Simulation summary

alpha-cristobalite SiO₂ (101) surface carrying 4.9 × 10¹⁴ single silanols/cm², band of the bend of OH bonded to Si (mixed with the Si-O stretch of OH bonded to Si; motion of the slab's own bonds; one mode per cell) at the reacting site after the step Hf-O-H* + SiMe3(NMe2) → Hf-O-SiMe3* + HNMe2 (earlier: HfCl4 binds at O-H and loses Cl as HCl, then H2O replaces the grafted group's Cl with OH, releasing HCl (three times)), 1.6 nm² surface cell by r2SCAN+rVV10 (remark: the product may have lower forms) => relative contribution of the named vibration to the band 53 %